At the r²SCAN level, La3Sn(1 1 0) (No. 221) (a half-occupied layer of La termination above LaSn) shows a surface energy of 0.9 J/m2.
At the r²SCAN+rVV10 level, wurtzite mercury selenide(21-30) (HgSe termination above HgSe) shows a surface energy of 0.4 J/m2.
At the r²SCAN level, the (10-10) surface of YbCuSi (P63/mmc) (ending in half a plane of Yb over CuSi) shows a surface energy of 1.8 J/m2.
At the r²SCAN level, Ag3HfF7(0 1 0) (No. 8) (AgF termination above F) shows a surface energy of 0.4 J/m2.
At the r²SCAN level, Hf2Co3Si4(1 0 0) (No. 60) (a half-occupied layer of Co termination above Si) shows a surface energy of 2.4 J/m2.
According to r²SCAN, Ca4Ti3O10(1 0 0) (No. 61) (3 O termination above 2 O) has a surface energy of 1.1 J/m2.
According to r²SCAN+U, FeAuF6(11-20) (No. 148) (F termination above F and F) has a surface energy of 0.3 J/m2.
According to r²SCAN+U, the (110) surface of Sr2AlMoO6 (I4/mmm) (ending in half a plane of Sr2O2 over AlMoO4 and Sr2O2) has a surface energy of 1.5 J/m2.
At the r²SCAN level, the (10-10) surface of YMgAg (P-62m) (ending in Y over Ag) shows a surface energy of 1.2 J/m2.
According to r²SCAN+rVV10, C3H12NNaO8P2(0 0 1) (No. 2) (H termination above O (out of HO), H (out of HO), HO and 2 H) has a surface energy of 0.3 J/m2.
At the r²SCAN+U level, the (121) surface of BiNiO3 (P21/m) (ending in 3 O over O) shows a surface energy of 0.8 J/m2.
At the r²SCAN level, Hf2GaC(10-11) (No. 194) (a half-occupied layer of C termination above Ga) shows a surface energy of 2.1 J/m2.
According to r²SCAN, HoNiB4(1 1 1) (No. 139) (3 B termination above 4 B) has a surface energy of 2.0 J/m2.
According to r²SCAN, MgAlF5(1 0 1) (No. 71) (a half-occupied layer of AlF2 termination above F) has a surface energy of 0.8 J/m2.
At the r²SCAN+rVV10 level, GeTaS3(1 0 1) (No. 62) (Ge termination above S and S) shows a surface energy of 0.1 J/m2.
According to r²SCAN, the (110) surface of CaRh2In2 (P4/mbm) (ending in half a plane of Ca over RhIn) has a surface energy of 1.2 J/m2.
At the r²SCAN+U level, the (010) surface of BaY2NiO5 (Immm) (ending in 2 O over BaY2NiO) shows a surface energy of 1.1 J/m2.
According to r²SCAN, BaVO2(SeO3)F(0 1 0) (No. 61) (F termination above Ba) has a surface energy of 0.4 J/m2.
According to r²SCAN, the (112) surface of Mg2In3Sn3 (Pmmm) (ending in Mg2In3Sn3 over Mg2In3Sn3) has a surface energy of 0.4 J/m2.
According to r²SCAN, the (010) surface of Bi2WO6 (C2/m) (ending in Bi2WO6 over Bi2WO6) has a surface energy of 0.6 J/m2.
At the r²SCAN+rVV10 level, the (10-11) surface of LaI (P63/mmc) (ending in half a plane of La over I) shows a surface energy of 0.7 J/m2.
According to r²SCAN, the (011) surface of Y3VO7 (C2221) (ending in O over O, O and 3 O) has a surface energy of 0.8 J/m2.
At the r²SCAN level, Sc6MoO12(11-20) (No. 148) (Sc termination above O, O, Sc and O) shows a surface energy of 1.3 J/m2.
According to r²SCAN, ScCoGa2(0 1 0) (No. 63) (Sc termination above 2 Ga) has a surface energy of 1.3 J/m2.
According to r²SCAN, Pd3B(0 0 1) (No. 62) (B termination above Pd) has a surface energy of 1.5 J/m2.
At the r²SCAN level, the (110) surface of BiGaAl2O6 (C2/c) (ending in O over Bi) shows a surface energy of 0.7 J/m2.
At the r²SCAN level, Zr2TaC2(1 3 1) (No. 15) (Ta termination above Zr4C4) shows a surface energy of 2.0 J/m2.
At the r²SCAN level, Y2NbRu2(0 1 1) (No. 71) (Y termination above Ru) shows a surface energy of 1.5 J/m2.
At the r²SCAN+U level, MgMnSi2O6(0 1 0) (No. 15) (MgO2 termination above MnO2) shows a surface energy of 1.1 J/m2.
According to r²SCAN, La5Bi2O12(0 0 1) (No. 12) (a half-occupied layer of Bi termination above 2 O) has a surface energy of 0.5 J/m2.
At the r²SCAN level, the (100) surface of Ni2CuSn (Fm-3m) (ending in half a plane of Ni over CuSn) shows a surface energy of 1.8 J/m2.
According to r²SCAN+U, the (210) surface of MgW2O6 (Pmn21) (ending in O over O and W2O) has a surface energy of 0.8 J/m2.